Simulation summary

Calculations on a Ga atom (bonded to 4 O; 3.50 Å from the defect) at interstitial H (charge -1; as H on metal; nearest metals Ga at 1.7 Å, Ga at 1.8 Å, Ga at 2.7 Å, Ga at 3.2 Å and Ga at 3.2 Å) in amorphous In-Ga-O with In:Ga = 1:5 with r2SCAN (remark: such values missed their lab check; a learned potential made the glass; usually not the lowest form at this charge) yield a ⁷¹Ga NMR quadrupolar coupling parameter C_Q of 18.1 MHz and an asymmetry parameter of the nuclear quadrupole interaction of 0.72.
Calculations on a Ga atom (bonded to 4 O at 1.81 to 1.86 Å) (the highest in coupling of 3 such) in amorphous In-Ga-O with In:Ga = 3:1 (defect-free, quenched sample 7) with r²SCAN with semicore states (remark: such values missed their lab check; a learned potential made the glass) yield a ⁷¹Ga NMR quadrupolar coupling parameter C_Q of 13.4 MHz.
Calculations on a Ga atom (bonded to 4 O; 2.23 Å from the defect) at interstitial H (charge +1; as a hydroxyl; nearest metals Ga at 2.2 Å, Ga at 2.4 Å, Ga at 2.6 Å, Ga at 3.1 Å and Zn at 3.3 Å) in amorphous Ga-Zn-O with Ga:Zn = 2:1 with r2SCAN (remark: such values missed their lab check; a learned potential made the glass) yield a ⁷¹Ga NMR quadrupolar coupling parameter C_Q of -11.1 MHz and an asymmetry parameter of the nuclear quadrupole interaction of 0.71.
With LAK on r²SCAN geometries, we obtain for a Ga atom (bonded to 4 O at 1.82 to 1.89 Å) in amorphous In-Ga-Zn oxide (In:Ga:Zn = 1:4:1) (defect-free, quenched sample 8) (remark: such values missed their lab check; a learned potential made the glass) a ⁷¹Ga NMR quadrupolar coupling parameter C_Q of 20.4 MHz.
Calculations on a Ga atom (bonded to 4 O at 1.81 to 1.86 Å) in amorphous In-Ga oxide (In:Ga = 2:1) (defect-free, quenched sample 5) with r²SCAN with semicore states (remark: such values missed their lab check; a learned potential made the glass) yield a ⁷¹Ga NMR quadrupolar coupling parameter C_Q of 20.0 MHz.
Calculations on a Ga atom (bonded to 6 O; 3.62 Å from the defect) at interstitial H (charge -1; as H on metal; nearest metals In at 1.8 Å, In at 2.1 Å, Ga at 2.7 Å, In at 3.2 Å and Ga at 3.4 Å) in amorphous In-Ga-O with In:Ga = 1:1 with HSE06 on r²SCAN geometries (remark: such values missed their lab check; a learned potential made the glass; usually not the lowest form at this charge; includes a lasting rearrangement of the glass) yield a ⁷¹Ga NMR quadrupolar coupling parameter C_Q of -13.7 MHz.
Calculations on a Ga atom (bonded to 4 O; 2.64 Å from the defect) at interstitial H (charge -1; as a hydroxyl; nearest metals Ga at 2.3 Å, Ga at 2.5 Å, Ga at 2.6 Å, Zn at 2.6 Å and In at 2.6 Å) in amorphous phase of In-Ga-Zn-O with 2:1:2 cation stoichiometry with HSE06 on r²SCAN geometries (remark: such values missed their lab check; a learned potential made the glass; metals trap two of the electrons, and in HSE06 such forms are almost never as stable as charge +1; includes a lasting rearrangement of the glass) yield a ⁷¹Ga NMR quadrupolar coupling parameter C_Q of 19.5 MHz.
With r2SCAN, we obtain for a Ga atom (bonded to 4 O; 3.00 Å from the defect) at an O vacancy holding one H (charge -1; as H on metal; the missing O was bonded to 4 In; nearest metals In at 1.7 Å, In at 1.8 Å, In at 2.2 Å, In at 2.4 Å and Zn at 3.2 Å) in amorphous In-Ga-Zn oxide (In:Ga:Zn = 5:1:3) (remark: such values missed their lab check; a learned potential made the glass; it may ionize in a larger cell; metals trap two of the electrons, and in HSE06 such forms are almost never as stable as charge +1; the sign means little, as η is near 1) a ⁷¹Ga NMR quadrupolar coupling parameter C_Q of -11.3 MHz and an asymmetry parameter of the nuclear quadrupole interaction of 0.96.